First-principles data

| Formula | Symmetry | Case | Functional | Remark | Surface energy γ [J/m^2] |
|---|---|---|---|---|---|
| rhombohedral Sc-Co-Pd-Zn compound Sc4CoPd2Zn(10-10) surface | R-3m, #166 | t_film = 5.3 Å | PET-OMat-S (machine-learned potential) | - | 1.25 |
| hexagonal Y-Ir-Ga compound Y2IrGa3(10-10) surface | P6_3/mmc, #194 | t_film = 14.1 Å | r2SCAN | - | 1.18 |
| orthorhombic Mg2GeO4 (magnesium orthogermanate) | Fddd, #70 | (001) surface plane, t_film = 8.1 Å | MACE-MPA-0+D3(BJ) (machine-learned potential) | - | 1.36 |
| hexagonal strontium platinum germanide SrPt2Ge(10-10) surface | P6_3/mmc, #194 | t_film = 11.3 Å | PBEsol | doubtful: the cell's symmetry or starting geometry may have kept it from a lower structure | 1.44 |
| orthorhombic Sc-Ni-Zn compound Sc3NiZn2(010) surface | Cmmm, #65 | t_film = 13.7 Å | PBEsol | - | 1.48 |
| monoclinic Ag2Te2Se(100) surface | C2/m, #12 | t_film = 6.9 Å | r2SCAN | - | 0.46 |
| YTaN2O | Pmc21 | (110) surface, 6.3 Å film | optB86b-vdW | doubtful: it includes the strain energy of another functional's geometry | 1.58 |
| TiV5 | C2/m | (110) surface, 10.9 Å film | r2SCAN | - | 2.58 |
| YScPt2 | Fm-3m | (110) surface, 7.1 Å film | r2SCAN | - | 1.15 |
| hexagonal Sc-Pd-Sn compound ScPd6Sn2(10-10) surface | P-62m, #189 | t_film = 6.5 Å | SevenNet-0 (machine-learned potential) | - | 1.01 |
| BaSiF6 | R-3m | (11-20) surface, 3.6 Å film | LDA | doubtful: it includes the strain energy of another functional's geometry | 0.54 |
| monoclinic HgGeSe(100) surface | P2_1/m, #11 | t_film = 3.9 Å | SCAN+rVV10 | doubtful: it includes the strain energy of another functional's geometry | 0.28 |